Simulation summary

We ran r²SCAN on cleavage along a (100) plane doped with Sc at Cu sites in Cu (space group Fm-3m, cubic) (scandium sheet concentration 3.92/nm², equivalent to 1 in every 4 primitive planar cells, neutral supercell, to be split at an interlayer distance of 1.79 Å, Sc in the still intact crystal) and found that its partial charge on scandium from Bader analysis is 1.48 e, its minimum Sc-Cu distance is 2.527 Å and its expansion perpendicular to the sheet is 0.29 Å. We ran r²SCAN on F on O's site next to N on O's site in cubic Sc2O3 (space group Ia-3) (charge 0) and found that its 2-atom average of the Sc net atomic charge (Bader) at 1.7 Å from the defect center is 2.02 e, its net Bader charge of one oxygen atom located 2.6 Å from the centre of the defect is -1.39 e, its net Bader charge of one oxygen atom located 2.7 Å from the centre of the defect is -1.39 e, its net Bader charge of one oxygen atom located 2.8 Å from the centre of the defect is -1.39 e, its net Bader charge of one oxygen atom located 2.9 Å from the centre of the defect is -1.38 e and its net Bader charge of one scandium atom located 2.9 Å from the centre of the defect is 2.08 e. When vacancy-mediated scandium diffusion in Ru2Al3 (space group I4/mmm, tetragonal) (on the Ru sublattice, in a pair with one Ru vacancy) is calculated with r²SCAN (remark: a structure wasn't relaxed in its final electronic state), the Bader atomic charge of scandium in the transition-state configuration is 1.40 e, the μ(Sc) at the transition state is 0 μB, the saddle-point relaxation volume is 14.1 Å³, the shortest Sc-Al interatomic distance at the saddle point is 2.68 Å and the shortest Sc-Ru interatomic distance at the saddle point is 2.85 Å. We ran r2SCAN+rVV10 on lone scandium atom on a free-standing one-layer 1T-TiS2 membrane with two S vacancies, one in each face and as near each other as possible (at the site where it adsorbs) and found that its atoms-in-molecules (AIM) charge on Sc is 1.52 e, its Hirshfeld atomic spin moment, Sc is 0.49 μB, its total magnetic moment is 3 μB, its minimum Sc–S distance is 2.43 Å and its minimum Sc–Ti distance is 2.98 Å. We ran r²SCAN on vacancy-mediated scandium diffusion in Ti2CN (space group I41/amd, tetragonal) (atomically ordered alloy, impurity substituting for titanium and paired with a vacant titanium site) and found that its scandium Bader net charge in the minimum-energy state is 1.74 e, its magnetic moment of Sc in the lowest-energy state is 0 μB, its ground-state relaxation volume is 1.9 Å³, its shortest Sc–N interatomic distance in the most stable configuration is 2.17 Å and its shortest Sc–C interatomic distance in the most stable configuration is 2.19 Å. When the complex formed by a missing magnesium atom and a scandium substitutional on magnesium in rock salt MgO (charge -1, atom: Sc with 6 O at 2.03 to 2.19 Å, part of the defect) is calculated with r²SCAN, the QTAIM atomic charge of Sc in the ground state is 2.01 e. When a scandium substitutional on molybdenum in Mo3Al (space group Pm-3n, cubic) is calculated with r²SCAN, the partial charge on scandium from Bader analysis is 1.30 e, the atomic magnetic moment of scandium is 0 μB, the defect relaxation volume is 4.6 Å³, the minimum Sc-Mo distance is 2.52 Å and the minimum Sc-Al distance is 2.78 Å. We ran r²SCAN on Sc migration by the vacancy mechanism in CuAl2 (space group I4/mcm) (on Al's site, paired with a vacancy of Al) and found that its scandium Bader net charge in the minimum-energy state is 1.48 e, its magnetic moment of Sc in the lowest-energy state is 0 μB, its ground-state relaxation volume is -4.8 Å³, its shortest Sc–Al interatomic distance in the most stable configuration is 2.86 Å and its shortest Sc–Cu interatomic distance in the most stable configuration is 3.18 Å.